Simulation summary

Q: What does r²SCAN give for the lanthanum scandium ruthenium oxide La$_{17}$Sc$_6$RuO$_{36}$ (P1, triclinic)?
A: The formation energy from the elements is -3.6 eV atom⁻¹.

Task: estimate the OFR2 result for the iron iridium silicide Fe$_5$IrSi$_2$ (P$\bar{4}$m2, tetragonal).
Answer: formation energy from the elements -0.3 eV atom⁻¹

Task: estimate the r²SCAN result for the cesium bismuth oxide Cs$_2$Bi$_2$O$_5$ (Imma, orthorhombic).
Answer: formation energy from the elements -1.2 eV atom⁻¹

Task: estimate the r²SCAN result for HfZr$_7$ intermetallic (Immm, orthorhombic).
Answer: formation energy from the elements 0.0 eV atom⁻¹

Task: estimate the HSE result for the calcium bismuth telluride CaBi$_2$Te$_4$ (R$\bar{3}$m, rhombohedral).
Answer: formation energy from the elements -0.7 eV atom⁻¹

Task: estimate the r²SCAN result for the barium rhodium silicide BaRh$_3$Si$_2$ (Imma, orthorhombic).
Answer: formation energy from the elements -0.9 eV atom⁻¹

Task: estimate the r²SCAN result for Pr$_7$TiNi$_8$Bi$_8$ intermetallic (F$\bar{4}$3m, cubic).
Answer: formation energy from the elements -0.6 eV atom⁻¹

Q: What does r²SCAN give for ScGaO3 (C2/m)?
A: The formation energy from the elements is -3.0 eV atom⁻¹.

Q: What does r²SCAN give for Ca4Sb2O9 (P-3c1)?
A: The formation energy from the elements is -2.6 eV atom⁻¹.

Task: estimate the r²SCAN result for Co$_7$Pt intermetallic (Fm$\bar{3}$m, cubic).
Answer: formation energy from the elements 0.0 eV atom⁻¹

Task: estimate the r²SCAN result for Ti$_2$TcFe intermetallic (Fm$\bar{3}$m, cubic).
Answer: formation energy from the elements -0.4 eV atom⁻¹

Task: estimate the r2SCAN+rVV10 result for Zn$_3$SeS$_2$ (Cc, monoclinic).
Answer: formation energy from the elements -0.9 eV atom⁻¹

Task: estimate the r2SCAN+rVV10 result for Eu$_5$Rh$_2$ intermetallic (C2/c, monoclinic).
Answer: formation energy from the elements -0.4 eV atom⁻¹

Q: What does r²SCAN give for CaZn$_3$ intermetallic (Cmcm, orthorhombic)?
A: The formation energy from the elements is -0.3 eV atom⁻¹.

Task: estimate the HSE result for Sc3AlN2 (P63/mmc).
Answer: formation energy from the elements -1.5 eV atom⁻¹

Q: What does r²SCAN give for the barium tantalum oxide Ba$_8$Ta$_7$O$_{24}$ (P$\bar{3}$m1, trigonal)?
A: The formation energy from the elements is -3.3 eV atom⁻¹.

Task: estimate the r²SCAN result for disilver trioxide (Fdd2, orthorhombic).
Answer: formation energy from the elements -0.1 eV atom⁻¹
Measurements on it find a formation enthalpy of 33.91 kJ/mol.

Q: What does r²SCAN give for the cesium yttrium zinc telluride CsYZnTe$_3$ (Cmcm, orthorhombic)?
A: The formation energy from the elements is -1.3 eV atom⁻¹.

Q: What does r²SCAN give for osmium digermanide (C2/m, monoclinic)?
A: The formation energy from the elements is -0.1 eV atom⁻¹.

Task: estimate the r²SCAN result for La2Rh4SnSb3 (P-4m2).
Answer: formation energy from the elements -0.9 eV atom⁻¹

Q: What does r²SCAN give for Th$_3$Ga$_2$ intermetallic (P4/mbm, tetragonal)?
A: The formation energy from the elements is -0.5 eV atom⁻¹.

Q: What does r2SCAN+U give for the sodium manganese tin oxide Na$_{32}$Mn$_7$SnO$_{32}$ (P1, triclinic)?
A: The formation energy from the elements is -1.7 eV atom⁻¹.

Task: estimate the r²SCAN result for Y$_2$Pd$_3$Ga$_4$ intermetallic (Cmce, orthorhombic).
Answer: formation energy from the elements -0.8 eV atom⁻¹

Task: estimate the r2SCAN+U result for TiVO4 (C2221).
Answer: formation energy from the elements -2.9 eV atom⁻¹

Q: What does HSEsol give for CaIn2O4 (Pnma)?
A: The formation energy from the elements is -2.1 eV atom⁻¹.

Q: What does r²SCAN give for Ag$_5$Sn$_2$ intermetallic (C2/c, monoclinic)?
A: The formation energy from the elements is 0.1 eV atom⁻¹.

Task: estimate the HSE result for orthorhombic AgTaO3 (Cmcm).
Answer: formation energy from the elements -2.1 eV atom⁻¹

Q: What does r2SCAN+rVV10 give for Sc$_{10}$Ge$_3$Te$_3$ (P$\bar{6}$2m, hexagonal)?
A: The formation energy from the elements is -1.0 eV atom⁻¹.

Task: estimate the r²SCAN result for the barium rhodium antimonide BaRhSb$_2$ (Cmcm, orthorhombic).
Answer: formation energy from the elements -0.9 eV atom⁻¹

Task: estimate the r2SCAN+rVV10 result for the lanthanum lead arsenide La$_5$Pb$_2$As (Pbam, orthorhombic).
Answer: formation energy from the elements -1.0 eV atom⁻¹

Q: What does r2SCAN+rVV10 give for the lead tin telluride Pb$_3$SnTe$_4$ (P4/mmm, tetragonal)?
A: The formation energy from the elements is -0.4 eV atom⁻¹.

Q: What does r2SCAN+rVV10 give for PtSi$_3$P$_2$ (P1, triclinic)?
A: The formation energy from the elements is -0.5 eV atom⁻¹.